First-principles data

amorphous Si2N2O (1.7 NH2/nm², 3.4 OH/nm², 3.4 NH/nm²), (tert-butyl)phosphine adsorbed, simulation cell cross-section 1.18 nm²
functional: r2SCAN+rVV10
remark: one patch of a glass that a learned potential made; the slab has a lower form
shortest phosphorus–hydrogen distance, from the molecule to the surface: 2.73 Å
Bader net charge of the adsorbate: 0.03 e